| Compound | System | Theory | Remark | Result |
|---|---|---|---|---|
| N/Ni(100) with 1.0 N atoms nm⁻² adsorbed on the originally clean surface | reaction NH3(g) → N(surface) + 3/2 H2(g), surface unit cell of 0.96 nm² | rev-vdW-DF2//r2SCAN+rVV10 | r2SCAN+rVV10 missed its lab check; its electronic state is in doubt | cumulative average reaction energy up to this coverage, starting from zero -0.25 eV |
| Si(111) terminated with 1 ML H (one per top Si atom) and loaded with 0.9 HCl/nm² | reaction HCl(g) → HCl(surface, split or whole), surface unit cell of 1.15 nm² | rev-vdW-DF2//r2SCAN+rVV10 | r2SCAN+rVV10 missed its lab check on metals; a rebuilt layer, which a real surface needn't reach | cumulative average reaction energy up to this coverage, starting from zero -0.31 eV |
| Ir(111), with a quarter layer of O in fcc hollows (2×2), after adsorbing 11.8 Cl per nm² | reaction 1/2 Cl2(g) → Cl(surface), 1.02 nm² cell | rev-vdW-DF2//r2SCAN+rVV10 | r2SCAN+rVV10 missed its lab check; a rebuilt layer, which a real surface needn't reach; r2SCAN+rVV10's magnetism here may be an artefact | cumulative average reaction energy up to this coverage, starting from zero -0.98 eV; mean energy change of the reaction on going from 7.9 nm⁻² to this coverage -0.59 eV |
| Br/Ag(100) with 12.0 Br atoms nm⁻² adsorbed on the originally clean surface | reaction 1/2 Br2(g) → Br(surface), surface unit cell of 1.33 nm² | RPBE//r2SCAN+rVV10 | r2SCAN+rVV10 missed its lab check; a rebuilt layer, which a real surface needn't reach | cumulative average reaction energy up to this coverage, starting from zero -0.83 eV; mean energy change of the reaction on going from 9.0 nm⁻² to this coverage -0.59 eV |
| 4H-SiC(0001), with one H on each top Si atom, after adsorbing 2.0 HCl per nm² | reaction HCl(g) → HCl(surface, split or whole), surface unit cell of 0.98 nm² | rev-vdW-DF2//r2SCAN+rVV10 | r2SCAN+rVV10 missed its lab check on metals; a rebuilt layer, which a real surface needn't reach; on the hexagonally stacked one of this polytype's two terraces | cumulative average reaction energy up to this coverage, starting from zero -0.51 eV; mean energy change of the reaction on going from 1.0 nm⁻² to this coverage -1.38 eV |
| initially bare wurtzite ZnO(10-10), after replacing 1.5 O per nm² by 2 F each | reaction O(surface) + 2 HF(g) → 2 F(surface) + H2O(g), 1.34 nm² cell | r2SCAN+rVV10 | not checked against measurements | cumulative average reaction energy up to this coverage, starting from zero -1.75 eV; mean energy change of the reaction on going from 0.7 nm⁻² to this coverage -1.80 eV |
| α-quartz SiO₂(0001), 9.7 geminal silanols/nm², after 9.7 OH/nm² were exchanged for Cl | reaction OH(surface) + 1/2 Cl2(g) → Cl(surface) + 1/2 O2(g) + 1/2 H2(g), surface unit cell of 1.44 nm² | rev-vdW-DF2//r2SCAN+rVV10 | not checked against measurements; a rebuilt layer, which a real surface needn't reach | cumulative average reaction energy up to this coverage, starting from zero 2.10 eV |
| Br/Cu(111) with 9.1 Br atoms nm⁻² adsorbed on the originally clean surface | reaction 1/2 Br2(g) → Br(surface), surface unit cell of 0.66 nm² | RPBE//r2SCAN+rVV10 | r2SCAN+rVV10 missed its lab check; a rebuilt layer, which a real surface needn't reach | cumulative average reaction energy up to this coverage, starting from zero -0.80 eV; mean energy change of the reaction on going from 6.1 nm⁻² to this coverage 0.30 eV |
| hydroxylated anatase TiO2(001), with 4.7 terminal OH per nm², after replacing 1.6 OH per nm² by Br | reaction OH(surface) + HBr(g) → Br(surface) + H2O(g), 1.28 nm² cell | rev-vdW-DF2//r2SCAN+rVV10 | not checked against measurements; a rebuilt layer, which a real surface needn't reach | cumulative average reaction energy up to this coverage, starting from zero -0.09 eV; mean energy change of the reaction on going from 0.8 nm⁻² to this coverage -0.09 eV |
| O/W(110) with 3.5 O atoms nm⁻² adsorbed on the originally clean surface | reaction H2O(g) → O(surface) + H2(g), surface unit cell of 0.85 nm² | r2SCAN+rVV10 | this method missed its lab check | cumulative average reaction energy up to this coverage, starting from zero -2.07 eV |
| initially bare monoclinic ZrO2(-111), after replacing 5.3 O per nm² by 2 Br each | reaction O(surface) + Br2(g) → 2 Br(surface) + 1/2 O2(g), 1.33 nm² cell | r2SCAN+rVV10 | not checked against measurements; a rebuilt layer, which a real surface needn't reach | cumulative average reaction energy up to this coverage, starting from zero 0.40 eV |
| AlN(10-10), with one OH on each top Al and one H on each top N, after replacing 4.3 OH per nm² by F | reaction OH(surface) + HF(g) → F(surface) + H2O(g), surface unit cell of 0.93 nm² | r2SCAN+rVV10 | not checked against measurements; the starting surface has a lower form | cumulative average reaction energy up to this coverage, starting from zero -0.46 eV; mean energy change of the reaction on going from 2.2 nm⁻² to this coverage -0.46 eV |
| hydroxylated monoclinic HfO₂ (001) surface with 7.6 bridging OH/nm², after uptake of 7.6 HCl/nm² | reaction HCl(g) → HCl(surface, split or whole), surface unit cell of 1.05 nm² | RPBE//r2SCAN+rVV10 | not checked against measurements | cumulative average reaction energy up to this coverage, starting from zero -0.32 eV; mean energy change of the reaction on going from 5.7 nm⁻² to this coverage -0.07 eV |
| rearranged form of amorphous Si3N4 with F and NH, after replacing 1.7 N per nm² by 3 F each | reaction N(surface) + 3/2 F2(g) → 3 F(surface) + 1/2 N2(g), surface unit cell of 1.16 nm² | RPBE//r2SCAN+rVV10 | not checked against measurements; a rebuilt layer, which a real surface needn't reach; its edge-sharing tetrahedra may be unusually reactive; one patch of a glass that a learned potential made | cumulative average reaction energy up to this coverage, starting from zero -11.02 eV |
| hydroxylated cubic bixbyite In₂O₃(111) (initial bridging OH density 3.4 nm⁻²) at an adsorbed HCl coverage of 2.3 nm⁻² | reaction HCl(g) → HCl(surface, split or whole), surface unit cell of 1.78 nm² | rev-vdW-DF2//r2SCAN+rVV10 | not checked against measurements; a rebuilt layer, which a real surface needn't reach | cumulative average reaction energy up to this coverage, starting from zero -1.64 eV; mean energy change of the reaction on going from 1.1 nm⁻² to this coverage -1.40 eV |
| S/Ru(0001) with 1.3 S atoms nm⁻² adsorbed on the originally clean surface | reaction S(g) → S(surface), surface unit cell of 0.76 nm² | RPBE//r2SCAN+rVV10 | r2SCAN+rVV10 missed its lab check | cumulative average reaction energy up to this coverage, starting from zero -5.27 eV |
| RuAl (110) surface, bare before adsorption, with 1.0 × 10¹⁴ Cl atoms/cm² adsorbed | reaction Cl(g) → Cl(surface), surface unit cell of 1.00 nm² | RPBE//r2SCAN+rVV10 | r2SCAN+rVV10 missed its lab check; r2SCAN+rVV10's magnetism here may be an artefact | cumulative average reaction energy up to this coverage, starting from zero -3.11 eV |
| fluorinated MgO(111), with 13.1 bridging F per nm², after replacing 2.2 O per nm² by 2 F each | reaction O(surface) + F2(g) → 2 F(surface) + 1/2 O2(g), 0.92 nm² cell | HSE06//r2SCAN+rVV10 | not checked against measurements; a rebuilt layer, which a real surface needn't reach | cumulative average reaction energy up to this coverage, starting from zero -4.04 eV |
| InGaZnO₄ (amorphous, OH-terminated, rearranged) with F substituted for OH at an areal density of 3.4 nm⁻² | reaction OH(surface) + 1/2 F2(g) → F(surface) + 1/2 O2(g) + 1/2 H2(g), surface unit cell of 1.16 nm² | rev-vdW-DF2//r2SCAN+rVV10 | not checked against measurements; one patch of a glass that a learned potential made | cumulative average reaction energy up to this coverage, starting from zero -0.51 eV |
| clean p(2×2)-reconstructed Ge(100) surface with asymmetric (buckled) dimers after uptake of 3.1 O atoms/nm² | reaction 1/2 O2(g) → O(surface), surface unit cell of 1.28 nm² | r2SCAN+rVV10 | this method missed its lab check on metals; a rebuilt layer, which a real surface needn't reach | cumulative average reaction energy up to this coverage, starting from zero -2.64 eV; mean energy change of the reaction on going from 1.6 nm⁻² to this coverage -2.69 eV |
| H/Mo(110) with 4.8 H atoms nm⁻² adsorbed on the originally clean surface | reaction 1/2 H2(g) → H(surface), surface unit cell of 0.84 nm² | RPBE//r2SCAN+rVV10 | r2SCAN+rVV10 missed its lab check | cumulative average reaction energy up to this coverage, starting from zero -0.59 eV; mean energy change of the reaction on going from 3.6 nm⁻² to this coverage -0.60 eV |
| Br/Au(100) with 3.0 Br atoms nm⁻² adsorbed on the originally clean surface | reaction Br(g) → Br(surface), surface unit cell of 1.34 nm² | RPBE//r2SCAN+rVV10 | r2SCAN+rVV10 missed its lab check | cumulative average reaction energy up to this coverage, starting from zero -1.88 eV |
| Br/Pt(111) with 15.0 Br atoms nm⁻² adsorbed on the originally clean surface | reaction Br(g) → Br(surface), surface unit cell of 0.80 nm² | rev-vdW-DF2//r2SCAN+rVV10 | r2SCAN+rVV10 missed its lab check; a rebuilt layer, which a real surface needn't reach; r2SCAN+rVV10's magnetism here may be an artefact | cumulative average reaction energy up to this coverage, starting from zero -2.15 eV |
| F/Al(100) with 12.6 F atoms nm⁻² adsorbed on the originally clean surface | reaction 1/2 F2(g) → F(surface), surface unit cell of 1.27 nm² | RPBE//r2SCAN+rVV10 | r2SCAN+rVV10 missed its lab check; a rebuilt layer, which a real surface needn't reach | cumulative average reaction energy up to this coverage, starting from zero -4.22 eV; mean energy change of the reaction on going from 9.4 nm⁻² to this coverage -4.24 eV |